Computed values

DD-r2SCAN predicts that P on the Si site adjacent to O at an interstitial site (P_Si–O_i) in β-silicon nitride [P6_3/m] (net magnetization 0 μB (q = +1), 1 μB (q = 0), metastable geometry for q = +1) (remark: it has rearranged away from the named sites; a lower electronic state was found; the pair isn't bound at some charges; one vibration describes it poorly; such values missed their lab check) has a Huang Rhys factor (charge +1, from the geometry of charge 0) of 18, an effective phonon energy (charge +1, along the +1/0 configuration coordinate) of 84 meV, a Huang Rhys factor (charge 0, from the geometry of charge +1) of 100, an effective phonon energy (charge 0, along the +1/0 configuration coordinate) of 41 meV and an emission width at 0 K (electron capture at charge +1) of 0.89 eV.
harmonic transition-state theory on optB88-vdW//rev-vdW-DF2 gives the reaction AlH3(N(CH3)3)* → AlH2(N(CH3)3)* + H* on Al-terminated RuAl(100) precovered with 5.6 Cl per nm² (supercell area of 1.07 nm²) (remark: the same calculation in rev-vdW-DF2 missed its lab check on clean surfaces' barriers; the search may have missed a lower arrangement of the layer; may be too fast, as any rise to the separated fragments isn't counted) a log10 of the forward rate constant in s⁻¹ (200 °C) of 5.6, a log10 of the forward rate constant in s⁻¹ (300 °C) of 6.8 and a log10 of the forward rate constant in s⁻¹ (400 °C) of 7.7.
r2SCAN+rVV10//rev-vdW-DF2 predicts that SiBr3N(CH3)2(ads) on the mixed Si–Ti termination of C54-TiSi2(131) (unit cell edges a < b < c) (remark: the same calculation in rev-vdW-DF2 missed its lab check; some starts fell apart, so it may be short-lived) has an adsorption energy (negative if bound) of -1.39 eV and a formation energy (against CH4(g), NH3(g), SiH4(g), HBr(g) and H2(g)) of -2.24 eV.
DD-r2SCAN + one-dimensional multiphonon theory with HSE06 coupling predicts that Co on Sn's site in rutile SnO2 [P42/mnm] (net spin 1 μB at charge 0 and 2 μB at charge -1, in a metastable form at charge -1) (remark: a lower electronic state was found; from an extrapolated curve; such values missed their lab check badly, and real capture can be far faster) has a direct multiphonon capture cross-section at 300 K (electron capture at charge 0) of 8.9e-19 cm².
DFT-PBEsol gives the band of the antisymmetric Hf-Cl stretch of Cl bonded to Hf (one mode per cell) at the reacting site after the step O-H* + HfCl4 → O-HfCl3* + HCl on amorphous SiO2 surface carrying 4.1 × 10¹⁴ OH/cm² (1.5 nm² surface cell) (remark: not checked against measurements; one small patch, and a learned potential made the glass; the product may have lower forms; less sure, as it couples to atoms that were held; rough, from few k-points) an infrared intensity (per cell, summed over both in-plane directions) of 41 km/mol.
RPBE//rev-vdW-DF2 predicts that SiH3Cl* dissociation to SiH3* + Cl* on the Ru/Si termination of CsCl-type RuSi(110), F-precovered at 12.3 nm⁻² (supercell area of 0.97 nm²) (remark: the surface itself rearranges; the layer rearranges into a lower form than its reference; the layer has a lower arrangement that the search missed; the barrier may be far too high, as the path may not begin at the reactant's lowest pose; counts from the reactant's rearranged layer; the top may be too high, as its layer is in a higher form than the reactant's; may include a further rebuilding of the surface; only an estimate, as no saddle converged) has a reverse activation barrier from the separately adsorbed products of 1.29 eV.
r2SCAN on r2SCAN+rVV10 geometries predicts that a C atom (in C9H17N2Zr; bonded to 3 H and N; one of 4 alike) of the adsorbed product of the step O-H* + ZrCp(NMe2)3 → O-Zr(C5H5)(NMe2)2* + HNMe2 on OH/H-terminated Ge(100)-(2×1) (one of each per dimer, all OH on the same side of the dimer row) (θ = 0.78 nm⁻²) (remark: the product may have lower forms) has a Bader charge of C (ground state) of 0.37 e, a Bader charge of C (with the core hole, counting its charge) of -0.76 e, an adsorbate's gain of Bader electrons with the core hole (which overstates the charge transfer) of 0.10 and a range of the initial-state C 1s shifts over the like atoms (highest less lowest) of 0.22 eV.
TASK predicts that W on Ga's site with added H near the interface of amorphous HfO2 on amorphous InGaZnO4 (1.4 Å into the amorphous InGaZnO4 from interface 1) (remark: one site in one model; one charge is only metastable; the glass itself may hold the carrier; includes a wider rearrangement of the stack; an unsure charge correction; not checked against measurements) has a transition level above valence band of amorphous InGaZnO4 (+4/+3) of 2.96 eV.
PBEsol (partly with r2SCAN force constants) + T-matrix and Boltzmann transport predicts that Si on the In site (SiIn) in indium nitride (charge state +1, free-carrier scattering neglected, defect concentration 1 × 10²⁰ cm⁻³, directionally averaged) (remark: the same calculation in r2SCAN missed its lab check on dopants that give free carriers; the defect's scattering is probably a little low; the host's gap nearly or wholly closes in this functional) has a lattice thermal conductivity at 300 K (with only the defect's force-constant change) of 68.9 W/(m K).
a collision-limit estimate on CCSD(T)//PBE0-D3(BJ) gives the gas-phase reaction Ag(iPr-amd) → Ag + iPr-amd (iPr-amd: N,N'-diisopropylacetamidinato) (remark: not checked against measurements) a log10 of an upper bound on the high-pressure rate constant in s⁻¹ (300 °C) of -1.7 and a log10 of an upper bound on the high-pressure rate constant in s⁻¹ (400 °C) of 1.1.
r2SCAN+rVV10 gives the etch step (*Si)3Si(CH3) + HF(g) + H2O(g) → (*Si)2SiF(CH3) + *SiH + H2O(g) (HF breaking the Si-Si back bond, with H2O as the proton's relay) on CH3-Si(111) (every atop Si site bearing one CH3) (cell area 1.15 nm²) (remark: not checked against measurements) a reaction energy (from the separated reactants to the separated products, at the best site found) of -0.07 eV.
DFT-r2SCAN predicts that NbAl3 [I4/mmm] (D022 structure, in compression along [100], other stresses relaxed) has a strain energy (at 0.8% compressive strain) of 0.7 meV/atom, a strain energy (at 2% compressive strain) of 4.5 meV/atom, a strain energy (at 4% compressive strain) of 18.2 meV/atom, a strain energy (at 6% compressive strain) of 41.4 meV/atom, a strain energy (at 8% compressive strain) of 74.0 meV/atom and a strain energy (at 10% compressive strain) of 115.5 meV/atom.